With r²SCAN+U, we obtain for TiPt2O6 [Pnnm] a relative weight of four-phonon processes in the scattering of heat-conducting phonons at 300 K (r2SCAN+U Boltzmann transport) of 5.8 % and a ratio of lattice thermal conductivity to linear thermal expansion coefficient at 300 K (r2SCAN+U) of 4.24 MW/m.